Computed values

derived from G0W0 from r2SCAN run on rhombohedral Ca3AsP (R-3), start: r²SCAN finished: calculated mismatch between the G0W0 gap and 2.3 eV = 0.09 eV
r2SCAN+rVV10 run on monoclinic RbAsSe2 (Cc) finished: change of the mean refractive index with pressure = 81.86 10⁻³ per GPa, largest acousto-optic figure of merit for longitudinal sound = 250.3 10⁻¹⁵ s³/kg, largest Brillouin figure n⁷p²/ρv = 3144.8 10⁻⁹ m² s/kg
an independent-particle absorption spectrum (r2SCAN, shifted to HSE06's gap) run on K2Cd(SeO3)2 (R-3m) finished: birefringence at 589 nm = 0.155, refractive index at 589 nm = 1.80, calculated height of the onset of absorption above the band gap = 0.21 eV
r2SCAN+rVV10 run on cubic Sc2CuAl (Fm-3m) finished: density = 4.09 g/cm³, energy above competing phases = 45 meV/atom, cohesive energy = 4.42 eV/atom, states at Fermi level = 0.62 per eV per atom
r²SCAN run on YMgHg2 (Fm-3m) finished: phonon-limited resistivity at 300 K = 10.6 μΩ cm
r2SCAN+rVV10 run on monoclinic Ag2Te3 (C2) finished: density = 7.04 g/cm³, energy above competing phases = 26 meV/atom, cohesive energy = 2.79 eV/atom
r2SCAN+rVV10 run on tetragonal NaLiRa2F6 (P4/mmm) (remark: without LO-TO splitting) finished: top optical phonon = 523 cm-1
LDA against the same structure run on cubic KTl2 (Fd-3m), compare: structure finished: energy in LDA above the lower structure in its try's report = 49 meV per atom